{"compound": "Sr5In4", "space_group": "C2/m", "method": "DFT (r2SCAN)", "cell volume per atom [Å³ per atom]": 37.5}
{"compound": "Y2In", "space_group": "P6_3/mmc, #194", "method": "DFT (r2SCAN)", "C11 [GPa]": 97.1, "C12 [GPa]": 58.6, "C13 [GPa]": 24.7, "C33 [GPa]": 105, "C44 [GPa]": 37.4}
{"compound": "ScRhGe", "space_group": "Ima2, #46", "method": "DFT (r2SCAN)", "mean atoms-in-molecules (AIM) charge on Sc [e]": 1.60, "mean atoms-in-molecules (AIM) charge on Rh [e]": -0.87, "mean atoms-in-molecules (AIM) charge on Ge [e]": -0.72}
{"compound": "NaPuMoO4(SeO4)", "space_group": "I-4, #82", "method": "r2SCAN shifted to the HSE06 gap", "zero-frequency electronic refractive index": 1.96, "high-frequency dielectric constant": 3.83, "n at 589 nm": 2.01, "birefringence in the long-wavelength limit": 0.033, "refractive-index anisotropy at 589 nm": 0.047, "absorption threshold for vertical transitions at α = 1 μm⁻¹ [eV]": 2.92}